Calculations on LaNiRhGaSb in P4/nmm, no. 129 with DFT (r2SCAN) yield a R(450 nm) of 44 %, a R(550 nm) of 47 %, a R(633 nm) of 49 % and a R(650 nm) of 49 %. With DFT (r2SCAN), we obtain for NdMg5Ni in Cmcm, no. 63 a R(450 nm) of 67 %, a R(550 nm) of 67 %, a R(633 nm) of 67 % and a R(650 nm) of 67 %. With DFT (r2SCAN), we obtain for Sc8As3PSe4 in R-3m, no. 166 a R(450 nm) of 33 %, a R(550 nm) of 28 %, a R(633 nm) of 25 % and a R(650 nm) of 25 %. With DFT (r2SCAN), we obtain for YMgIn in P63/mmc, no. 194 a R(450 nm) of 42 %, a R(550 nm) of 44 %, a R(633 nm) of 48 % and a R(650 nm) of 49 %. With r2SCAN+rVV10, we obtain for CsPd2Bi in Pmmn a R(450 nm) of 41 %, a R(550 nm) of 35 %, a R(633 nm) of 37 % and a R(650 nm) of 38 %. With DFT (r2SCAN), we obtain for Ca3Y3Ge4 in Amm2 a R(450 nm) of 45 %, a R(550 nm) of 44 %, a R(633 nm) of 43 % and a R(650 nm) of 43 %. Calculations on L10 FeAu with DFT (r2SCAN) yield a R(450 nm) of 46 %, a R(550 nm) of 54 %, a R(633 nm) of 68 % and a R(650 nm) of 69 %. Calculations on Zr2CuSi4 in Cmcm, no. 63 with DFT (r2SCAN) yield a R(450 nm) of 53 %, a R(550 nm) of 52 %, a R(633 nm) of 52 % and a R(650 nm) of 52 %. With DFT (r2SCAN), we obtain for Ca3Pd3Zn2 in Cmcm, no. 63 a R(450 nm) of 47 %, a R(550 nm) of 60 %, a R(633 nm) of 65 % and a R(650 nm) of 66 %. With DFT (r2SCAN), we obtain for DyPdGa2 in Cmcm a R(450 nm) of 48 %, a R(550 nm) of 52 %, a R(633 nm) of 53 % and a R(650 nm) of 54 %. With DFT (r2SCAN), we obtain for Zr3PdPt2Zn2Al in Amm2 a R(450 nm) of 52 %, a R(550 nm) of 58 %, a R(633 nm) of 58 % and a R(650 nm) of 58 %. Calculations on Sr2Pd4Ge3Si in P-4m2, no. 115 with DFT (r2SCAN) yield a R(450 nm) of 51 %, a R(550 nm) of 67 %, a R(633 nm) of 71 % and a R(650 nm) of 72 %. Calculations on TiNb2C3 in C2/m, no. 12 with DFT (r2SCAN) yield a R(450 nm) of 37 %, a R(550 nm) of 34 %, a R(633 nm) of 38 % and a R(650 nm) of 38 %. With DFT (r2SCAN), we obtain for Sc3Pd4Sn in P4/mmm, no. 123 a R(450 nm) of 33 %, a R(550 nm) of 41 %, a R(633 nm) of 53 % and a R(650 nm) of 56 %. Calculations on Sc4SbAsSe2 in P2/m, no. 10 with DFT (r2SCAN) yield a R(450 nm) of 33 %, a R(550 nm) of 32 %, a R(633 nm) of 32 % and a R(650 nm) of 31 %. Calculations on Sc5MgAl6 in Immm with DFT (r2SCAN) yield a R(450 nm) of 58 %, a R(550 nm) of 58 %, a R(633 nm) of 59 % and a R(650 nm) of 60 %. With DFT (r2SCAN), we obtain for CoNi2ZnN in P4/mmm, no. 123 a R(450 nm) of 36 %, a R(550 nm) of 40 %, a R(633 nm) of 44 % and a R(650 nm) of 45 %. With DFT (r2SCAN), we obtain for La2MgAu4Ge3 in P-4m2, no. 115 a R(450 nm) of 52 %, a R(550 nm) of 52 %, a R(633 nm) of 52 % and a R(650 nm) of 53 %. Calculations on SrNiGa3 in Cmcm, no. 63 with DFT (r2SCAN) yield a R(450 nm) of 46 %, a R(550 nm) of 57 %, a R(633 nm) of 61 % and a R(650 nm) of 62 %. With DFT (r2SCAN), we obtain for La2Ru4Ge3P in P4mm, no. 99 a R(450 nm) of 40 %, a R(550 nm) of 46 %, a R(633 nm) of 44 % and a R(650 nm) of 44 %. Calculations on Y5Rh2Te in I4/mcm with DFT (r2SCAN) yield a R(450 nm) of 44 %, a R(550 nm) of 46 %, a R(633 nm) of 49 % and a R(650 nm) of 49 %. With DFT (r2SCAN), we obtain for Sr2Au4Ge3Si in P-4m2 a R(450 nm) of 46 %, a R(550 nm) of 48 %, a R(633 nm) of 56 % and a R(650 nm) of 57 %. Calculations on V2FePd in P4/mmm, no. 123 with DFT (r2SCAN) yield a R(450 nm) of 62 %, a R(550 nm) of 60 %, a R(633 nm) of 63 % and a R(650 nm) of 64 %. With r2SCAN+rVV10, we obtain for BaLaPdSe3 in Cmcm a R(450 nm) of 27 %, a R(550 nm) of 20 %, a R(633 nm) of 21 % and a R(650 nm) of 21 %. Calculations on NbW5 in Cmmm, no. 65 with DFT (r2SCAN) yield a R(450 nm) of 52 %, a R(550 nm) of 55 %, a R(633 nm) of 58 % and a R(650 nm) of 59 %. With DFT (r2SCAN), we obtain for Pt12ZnIn3 in P4/mmm, no. 123 a R(450 nm) of 60 %, a R(550 nm) of 70 %, a R(633 nm) of 64 % and a R(650 nm) of 62 %. Calculations on YGaBr in P-3m1 with r2SCAN+rVV10 yield a R(450 nm) of 34 %, a R(550 nm) of 44 %, a R(633 nm) of 50 % and a R(650 nm) of 48 %. With DFT (r2SCAN), we obtain for Zr8Rh3Ag in P4/mmm a R(450 nm) of 56 %, a R(550 nm) of 59 %, a R(633 nm) of 58 % and a R(650 nm) of 58 %. With DFT (r2SCAN), we obtain for Zr5Sn3Si in P63/mcm, no. 193 a R(450 nm) of 46 %, a R(550 nm) of 50 %, a R(633 nm) of 53 % and a R(650 nm) of 52 %. With DFT (r2SCAN), we obtain for ScMgZr6 in Amm2, no. 38 a R(450 nm) of 59 %, a R(550 nm) of 59 %, a R(633 nm) of 57 % and a R(650 nm) of 57 %. With DFT (r2SCAN), we obtain for Pd2PtB in Imm2, no. 44 a R(450 nm) of 52 %, a R(550 nm) of 58 %, a R(633 nm) of 63 % and a R(650 nm) of 63 %. Calculations on Ti2MnCoPt2Ga2 in P-4m2, no. 115 with DFT (r2SCAN) yield a R(450 nm) of 49 %, a R(550 nm) of 50 %, a R(633 nm) of 48 % and a R(650 nm) of 48 %.